DFT results

Crystal & System & Functional & Contribution of lanthanum 6s atomic orbitals to the molecular orbital holding the excess electron in the relaxed anion [%] & Contribution of lanthanum 5d atomic orbitals to the molecular orbital holding the excess electron in the relaxed anion [%] & Excess-electron orbital weight outside the occupied free-atom shells (relaxed anion) [%] & Excess-electron orbital RMS radius (optimised anion) [Å] \\
\hline
gaseous LaCl2(NEt2) & name: dichloro(diethylamido)lanthanum & ωB97M-V//ωB97X-D3(BJ) & 43 & 36 & 19 & 2.6 \\